{"formula": "ThGaAl", "sg": "P-6m2", "xc": "r2SCAN meta-GGA", "calculated density [g/cm^3]": 8.02, "energy relative to competing phases [meV per atom]": -16, "E_coh per atom [eV atom⁻¹]": 4.77, "DOS at E_F [per eV per atom]": 0.18}
{"formula": "AlN₅Sc₄", "sg": "P3m1", "xc": "r2SCAN meta-GGA", "cell volume per atom [Å³ per atom]": 11.2}
{"formula": "LiMnAl2", "sg": "Fm-3m", "case": "(110) surface", "xc": "r2SCAN meta-GGA", "workfunction [eV]": 3.78}
{"formula": "GeSe₅V₂", "sg": "Pm", "xc": "r2SCAN+rVV10", "cell volume per atom [Å³ per atom]": 22.4}
{"formula": "RbSrSi2NH6F22", "sg": "P1", "xc": "r2SCAN meta-GGA", "cell volume per atom [Å³ per atom]": 13.8}
{"formula": "CoGe₂Mn", "sg": "Pmn2₁", "xc": "r2SCAN meta-GGA", "theoretical E_g [eV]": 0.00}
{"formula": "O₇Ta₂Tc", "sg": "I4̄m2", "case": "double counting: following, bands: r2scan, kelvin: 600", "xc": "r2SCAN+DMFT at 600 K, paramagnetic", "DMFT local moment m_loc on long timescales [μ_B]": 2.62, "DMFT local moment μ_loc (instantaneous) [μ_B]": 2.85}
{"formula": "Zn3ZrS5", "sg": "Pmc21", "xc": "r2SCAN+rVV10", "calculated density [g/cm^3]": 4.00, "energy relative to competing phases [meV per atom]": 25, "E_coh per atom [eV atom⁻¹]": 4.16}